Computed values

NiPt4Ti5Ge5 (space group #8) was studied in SG4, where its calculated widest DOS gap near the Fermi level EF equals 0.797 eV and its calculated energy gap between occupied and unoccupied states equals 0.797 eV.
PbSnIn2Au8Sb4 (space group #65) was studied in PBEsol, where its enthalpy of formation equals -0.08 eV/atom.